Computed values

According to r²SCAN, TiMnPd4 (space group C2/m, No. 12) has a 3d-projected electron count per Ti site in the occupied bands of 2.7, a centroid of the occupied Ti 3d PDOS (EF = 0) of -2.48 eV, a 3d-projected electron count per Mn site in the occupied bands of 5.4, a centroid of the occupied Mn 3d PDOS (EF = 0) of -3.13 eV, a 4d-projected electron count per Pd site in the occupied bands of 9.3 and a centroid of the occupied Pd 4d PDOS (EF = 0) of -3.15 eV.
At the r²SCAN level, TiPtZn (space group P6_3/mmc, No. 194) shows a 3d-projected electron count per Ti site in the occupied bands of 3.0, a centroid of the occupied Ti 3d PDOS (EF = 0) of -1.89 eV, a 5d-projected electron count per Pt site in the occupied bands of 9.1, a centroid of the occupied Pt 5d PDOS (EF = 0) of -3.73 eV, a 3d-projected electron count per Zn site in the occupied bands of 9.9 and a centroid of the occupied Zn 3d PDOS (EF = 0) of -7.42 eV.
According to r²SCAN, La3Sc2Ge3 (space group P6_3/mcm, No. 193) has a 4s-projected electron count per Ge site in the occupied bands of 1.4, a centroid of the occupied Ge 4s PDOS (EF = 0) of -8.03 eV, a 4p-projected electron count per Ge site in the occupied bands of 3.1 and a centroid of the occupied Ge 4p PDOS (EF = 0) of -1.94 eV.
According to r²SCAN+rVV10, C8H16CuN4O2 (space group P-1) has a 2p-projected electron count per N site in the occupied bands of 3.5, an occupied N 2p band centre relative to the VBM of -4.15 eV, a 1s-projected electron count per H site in the occupied bands of 0.7, an occupied H 1s band centre relative to the VBM of -5.65 eV, a 3d-projected electron count per Cu site in the occupied bands of 9.3 and an occupied Cu 3d band centre relative to the VBM of -2.27 eV.
According to r²SCAN, LaFeRhGe2 (space group I-4m2, No. 119) has a 5d-projected electron count per La site in the occupied bands of 2.2, a centroid of the occupied La 5d PDOS (EF = 0) of -2.74 eV, a 4f-projected electron count per La site in the occupied bands of 0.2, a centroid of the occupied La 4f PDOS (EF = 0) of -2.00 eV, a 3d-projected electron count per Fe site in the occupied bands of 6.6 and a centroid of the occupied Fe 3d PDOS (EF = 0) of -3.04 eV.
According to r²SCAN+rVV10, CdIn2Cl2F2 (space group C2/m, No. 12) has a 3p-projected electron count per Cl site in the occupied bands of 5.6, an occupied Cl 3p band centre relative to the VBM of -2.88 eV, a 2p-projected electron count per F site in the occupied bands of 5.6 and an occupied F 2p band centre relative to the VBM of -4.77 eV.
According to r²SCAN, SmMn2Ge2 (space group I4/mmm, No. 139) has a 4p-projected electron count per Ge site in the occupied bands of 3.3 and a centroid of the occupied Ge 4p PDOS (EF = 0) of -3.21 eV.
According to r²SCAN, La2Pt3Au4 (space group Fmmm, No. 69) has a 5d-projected electron count per Au site in the occupied bands of 9.6 and a centroid of the occupied Au 5d PDOS (EF = 0) of -4.61 eV.